First-principles data

With PBEsol, quasi-harmonic to first order, we obtain for BaMn<sub>2</sub>O<sub>9</sub>P<sub>2</sub> (C2) an average linear thermal expansion coefficient at 300 K (PBEsol) of 6.8 ppm/°C, a mean linear CTE (300–1000 K, PBEsol) of 8.0 ppm/°C, a Grüneisen γ (PBEsol, 300 K) of 0.53 and a PBEsol thermal pressure coefficient at 300 K of 1.15 MPa/K.